We ran r²SCAN on HSE06 geometries on strontium substituting for gallium in beta-Ga₂O₃ (C2/m, no. 12) (charge +2, spin 3/2, on the Ga site with 6 O at a mean 2.00 Å, about Cs symmetry, nucleus: Ga with 4 O at 1.81 to 1.88 Å, 1.88 Å from the atom with the most spin, mean of 2 alike) (remark: a lower, rearranged state exists; a state with opposed spins is lower; the ground state is unsure) and found that its CQ(⁶⁹Ga) is 20.9 MHz and its atomic spin population (Voronoi partitioning) is -0.004 electrons. We ran DD-PBE0 on HSE06 geometries on Mn on Ga's site next to Si on Ga's site in wurtzite GaN (P63mc) (charge +1, spin 2, about Cs symmetry, nucleus: Ga with 4 N at 1.94 to 1.98 Å, 3.19 Å from the atom with the most spin) and found that its CQ(⁶⁹Ga) is 8.69 MHz and its atomic spin population (Voronoi partitioning) is 0.005 electrons.